compound & case & method & remark & quadrupole interaction constant C_Q of the ⁷¹Ga nucleus [MHz] \\
\hline
underdense amorphous InGaZnO$_{4}$ of density 4.75 g/cm³ & Ga atom (bonded to 4 O at 1.81 to 1.91 Å) (the lower in coupling of 2 such), undefected host, quenched structure no. 2 & LAK on r2SCAN geometries & such values missed their lab check; a learned potential made the glass & -13.7 \\